* unsupported 8-cation-layer Hf0.5Zr0.5O2 (112) slab cleaved from the tetragonal P42/nmc phase, Miller indices referred to a 3.6 × 3.6 × 5.2 Å cell, alternating Hf and Zr planes, 1 O each replaced by 2 F per surface per 37 Å² cell: r²SCAN+rVV10 (remark: not checked against measurements; it may have no barrier to the lower form; only metastable; the k-mesh can miss a band edge) IE (higher-E_vac face) 8.62 eV, IP (surface with the lower vacuum level) 8.40 eV, χ (face with higher E_vac) 4.15 eV, electron affinity E_ea of the termination with the lower vacuum energy 3.93 eV, calculated E_g (counting any surface states) 4.47 eV